Computed values

Formula & Symmetry & Theory & Compression modulus [GPa] \\
\hline
orthorhombic Mo4Nb3Ta & Pmm2, orthorhombic & PBEsol & 227 \\
monoclinic LuN3W & P2_1/m, monoclinic & PBEsol & 86 \\
tetragonal Cl2Fr2K2O & I4/mmm, tetragonal & PET-MAD-S 1.6 (machine-learned potential) & 16 \\
AlRhF6 & R-3 & PBEsol & 51 \\